Calculated properties

## tetragonal V5SiB2 (I4/mcm)
r2SCAN results
ε1 at 633 nm: 3.4
imaginary part of the relative permittivity at 633 nm: 23

## tetragonal TiGeTe (P4/nmm)
r2SCAN+rVV10 results
ε1 at 633 nm: 10
imaginary part of the relative permittivity at 633 nm: 17

## Ta6Mo5Ga (Immm)
r2SCAN results
ε1 at 633 nm: 0.27
imaginary part of the relative permittivity at 633 nm: 29

## rhombohedral Y4N3S (R-3m)
r2SCAN results
ε1 at 633 nm: 1.3
imaginary part of the relative permittivity at 633 nm: 0.42